- ZnFeAlO4 in Imma, at 300 K: r2SCAN+U phonon thermal conductivity in the a direction inside one 100 nm grain 10 W m-1 K-1, intragrain lattice thermal conductivity along b for a grain size of 100 nm 10 W m-1 K-1, c-axis κph within one 100 nm crystallite 9.1 W m-1 K-1
- Fe2P-type barium iodide, at 300 kelvin: r2SCAN+rVV10 phonon thermal conductivity in the a direction inside one 100 nm grain 0.34 W m-1 K-1, intragrain lattice thermal conductivity along b for a grain size of 100 nm 0.34 W m-1 K-1, c-axis κph within one 100 nm crystallite 0.44 W m-1 K-1
- monoclinic GaNbO4 (gallium niobate) in #12, at 600 kelvin: r2SCAN phonon thermal conductivity in the a direction inside one 100 nm grain 2.8 W m-1 K-1, intragrain lattice thermal conductivity along b for a grain size of 100 nm 4.5 W m-1 K-1, c-axis κph within one 100 nm crystallite 3.2 W m-1 K-1
- rhombohedral ordered CdTe0.25S0.75 in #160, at 300 kelvin: r2SCAN+rVV10 phonon thermal conductivity in the a direction inside one 100 nm grain 3.0 W m-1 K-1, intragrain lattice thermal conductivity along b for a grain size of 100 nm 3.0 W m-1 K-1, c-axis κph within one 100 nm crystallite 1.4 W m-1 K-1
- rhombohedral BaMg(SO4)2 in #148, at 300 kelvin: r2SCAN phonon thermal conductivity in the a direction inside one 100 nm grain 2.4 W m-1 K-1, intragrain lattice thermal conductivity along b for a grain size of 100 nm 2.4 W m-1 K-1, c-axis κph within one 100 nm crystallite 1.4 W m-1 K-1
- orthorhombic AgAlSeS in #24, at 300 kelvin: r2SCAN phonon thermal conductivity in the a direction inside one 100 nm grain 0.63 W m-1 K-1, intragrain lattice thermal conductivity along b for a grain size of 100 nm 0.66 W m-1 K-1, c-axis κph within one 100 nm crystallite 0.59 W m-1 K-1
- α-Na2PtO3, at 300 kelvin: r2SCAN phonon thermal conductivity in the a direction inside one 100 nm grain 9.1 W m-1 K-1, intragrain lattice thermal conductivity along b for a grain size of 100 nm 8.9 W m-1 K-1, c-axis κph within one 100 nm crystallite 3.0 W m-1 K-1
- Y2Be2SiO7 in P-421m, at 600 K: r2SCAN phonon thermal conductivity in the a direction inside one 100 nm grain 3.5 W m-1 K-1, intragrain lattice thermal conductivity along b for a grain size of 100 nm 3.5 W m-1 K-1, c-axis κph within one 100 nm crystallite 2.6 W m-1 K-1
- monoclinic NiFe2(PO4)2 in #14, at 300 kelvin: r2SCAN+U phonon thermal conductivity in the a direction inside one 100 nm grain 3.8 W m-1 K-1, intragrain lattice thermal conductivity along b for a grain size of 100 nm 5.3 W m-1 K-1, c-axis κph within one 100 nm crystallite 3.7 W m-1 K-1
- monoclinic Cs2Gd6N2Te7 in #12, at 300 kelvin: r2SCAN+rVV10 phonon thermal conductivity in the a direction inside one 100 nm grain 0.41 W m-1 K-1, intragrain lattice thermal conductivity along b for a grain size of 100 nm 1.6 W m-1 K-1, c-axis κph within one 100 nm crystallite 0.48 W m-1 K-1
- hexagonal CsCoCl3 (cesium cobalt trichloride) in #194, at 300 kelvin: r2SCAN+U+rVV10 phonon thermal conductivity in the a direction inside one 100 nm grain 0.73 W m-1 K-1, intragrain lattice thermal conductivity along b for a grain size of 100 nm 0.73 W m-1 K-1, c-axis κph within one 100 nm crystallite 2.7 W m-1 K-1
- hexagonal La3ZnAlS7 in #173, at 600 kelvin: r2SCAN phonon thermal conductivity in the a direction inside one 100 nm grain 0.75 W m-1 K-1, intragrain lattice thermal conductivity along b for a grain size of 100 nm 0.75 W m-1 K-1, c-axis κph within one 100 nm crystallite 1.0 W m-1 K-1
- monoclinic K2MgZn2Se4 in #12, at 300 kelvin: r2SCAN+rVV10 phonon thermal conductivity in the a direction inside one 100 nm grain 0.67 W m-1 K-1, intragrain lattice thermal conductivity along b for a grain size of 100 nm 1.1 W m-1 K-1, c-axis κph within one 100 nm crystallite 0.50 W m-1 K-1
- orthorhombic Y(CN2)F in #63, at 600 kelvin: r2SCAN phonon thermal conductivity in the a direction inside one 100 nm grain 3.8 W m-1 K-1, intragrain lattice thermal conductivity along b for a grain size of 100 nm 2.4 W m-1 K-1, c-axis κph within one 100 nm crystallite 3.0 W m-1 K-1
- tetragonal Sr2MnSbO6 in #87, at 300 kelvin: r2SCAN+U phonon thermal conductivity in the a direction inside one 100 nm grain 3.4 W m-1 K-1, intragrain lattice thermal conductivity along b for a grain size of 100 nm 3.4 W m-1 K-1, c-axis κph within one 100 nm crystallite 3.2 W m-1 K-1
- rhombohedral ZnO (zinc(II) oxide) in #160, at 300 kelvin: r2SCAN phonon thermal conductivity in the a direction inside one 100 nm grain 20 W m-1 K-1, intragrain lattice thermal conductivity along b for a grain size of 100 nm 20 W m-1 K-1, c-axis κph within one 100 nm crystallite 18 W m-1 K-1